Computed values

Ba2PtF6 (Cmce) by HSE06 => ε∞ 2.40, refractive index 1.55, linear birefringence 0.008, electronic zero-frequency reflectivity R(0) 0.046, clamped-ion polarisability 12.6 Å³ per formula unit
Cs2LiIr(CN)6 (Fm-3m) by r2SCAN (remark: has imaginary modes) => ε∞ 2.60, refractive index 1.61, linear birefringence 0.000, electronic zero-frequency reflectivity R(0) 0.055, clamped-ion polarisability 25.6 Å³ per formula unit, wavenumber of the highest-lying longitudinal polar phonon 2196 cm-1
CsP4N7 (Pnma) by r2SCAN => ε∞ 4.10, ionic contribution to the dielectric constant 4.20, refractive index 2.02, linear birefringence 0.028, electronic zero-frequency reflectivity R(0) 0.115, clamped-ion polarisability 17.9 Å³ per formula unit
La2ScTaO7 (Imma) by HSE06 => ε∞ 4.21, refractive index 2.05, linear birefringence 0.036, electronic zero-frequency reflectivity R(0) 0.119, clamped-ion polarisability 18.8 Å³ per formula unit
alpha-FeF3 by HSE06 => ε∞ 2.59, refractive index 1.61, linear birefringence 0.021, electronic zero-frequency reflectivity R(0) 0.054, clamped-ion polarisability 4.23 Å³ per formula unit; vs expt.: refractive index 1.54 (rhombohedral, single crystal, at 525 nm)
CsUF6 (R-3) by r2SCAN+U and HSE06 => ε∞ 2.17, ionic contribution to the dielectric constant 3.16, refractive index 1.47, linear birefringence 0.023, electronic zero-frequency reflectivity R(0) 0.037, clamped-ion polarisability 10.3 Å³ per formula unit
AgNbO3 (Cmcm) by HSE06 => ε∞ 6.27, refractive index 2.50, linear birefringence 0.012, electronic zero-frequency reflectivity R(0) 0.184, clamped-ion polarisability 9.22 Å³ per formula unit
Ca4Al6CrO16 (I-4) by r2SCAN => ε∞ 2.66, ionic contribution to the dielectric constant 5.33, refractive index 1.63, linear birefringence 0.003, electronic zero-frequency reflectivity R(0) 0.057, clamped-ion polarisability 34.0 Å³ per formula unit